Calculated properties

Task: estimate the DFT-r2SCAN result for an In atom (neighbours O at 2.02, 2.07, 2.12, 2.19 and 2.35 Å; nearest metal Zn at 3.11 Å; 3.92 Å from the defect) at an O vacancy (charge +1; the missing O was bonded to 1 In, 2 Ga and 1 Zn; nearest metals Ga at 1.9 Å, Ga at 2.1 Å, In at 2.3 Å, Zn at 2.5 Å and Ga at 2.9 Å) in amorphous InGaZnO4 with a low mass density of 4.75 g cm⁻³ (remark: not checked against measurements; a learned potential made the glass; this method's Ga and In couplings were 30 to 70% too small in two measured radicals; the isotropic part lacks core polarization; this form is never the stable one in HSE06).
Answer: ¹¹⁵In hyperfine tensor average (A_xx + A_yy + A_zz)/3 159 MHz, weakest principal hyperfine coupling to the indium-115 nucleus 158 MHz, ¹¹⁵In hyperfine coupling tensor principal component (intermediate in magnitude) 158 MHz and largest-magnitude principal value of the ¹¹⁵In hyperfine tensor 162 MHz